First-principles data

- wurtzite GaN (space group P63mc), Fe on Ga's site next to Mg on Ga's site, charge -1, spin 5/2, about Cs symmetry, nucleus: Ga with 4 N at 1.94 to 1.95 Å, 3.19 Å from the atom with the most spin, mean of 2 alike: HSE06 (remark: the isotropic part lacks core polarization) isotropic ⁶⁹Ga hyperfine coupling a 6.45 MHz, axial ⁶⁹Ga hyperfine coupling b (A∥ = a + 2b) 0.90 MHz